DFT results

formula  symmetry  method  highest magnetic moment on any atom [Bohr magnetons]  μ$_{0M}$ [T]  FM stabilisation energy against the most favourable competing order [meV per magnetic atom]
In$_4$TiRu(BO$_3$)$_6$  #2  r2SCAN  0.54  0.00  -46.9